Simulation summary

tetragonal AgLiS (I4/mmm, tetragonal); r2SCAN meta-GGA; harmonic mean of the directional hole effective masses 1.215 mₑ; C11 48.17 GPa; C12 48.41 GPa; C13 16.94 GPa; C33 52.36 GPa; C44 0.04 GPa
triclinic Ba₄SeS₇ (P1, triclinic); WC; harmonic mean of the directional hole effective masses 1.297 mₑ; E_mix (ref. BaSe₂ and BaS₂, both C2/c) 7.674 meV/atom
Mg3Al2S6 (Pnnm); DFT (PBE); harmonic mean of the directional hole effective masses 1.003 mₑ
PbSe (Cmcm); GLLB-SC (remark: doubtful); harmonic mean of the directional hole effective masses 0.222 mₑ; vs measured: PbSe (Fm-3m): hole mass = 0.34 m_e (300 K)
monoclinic Ga₃Al₃Sb₃BiAs₂ (Cm, monoclinic); DFT (PBE) (remark: doubtful: the gap is so narrow that the bands may be inverted); harmonic mean of the directional hole effective masses 0.056 mₑ
brucite MgH2O2 (P-3m1); DFT-LDA (remark: doubtful); harmonic mean of the directional hole effective masses 1.284 mₑ
orthorhombic Zn₂CdMgO₄ (Amm2, orthorhombic); PBE+D3; harmonic mean of the directional hole effective masses 0.521 mₑ; E_mix (ref. MgZnO₂ and CdZnO₂, both Cmmm) 19.65 meV/atom
monoclinic BiSb₅Se₂Te₇ (Cm, monoclinic); r2SCAN+D3(BJ) (remark: doubtful: the gap is so narrow that the bands may be inverted); harmonic mean of the directional hole effective masses 0.195 mₑ